Computed values

Task: estimate the DFT-r2SCAN result for a thin film exposing the (10-11) face of Cr6Ta7 (about 8 Å thick, with cobalt in place of the outermost chromium) (remark: doubtful).
Answer: net spin moment 0.2 μB/atom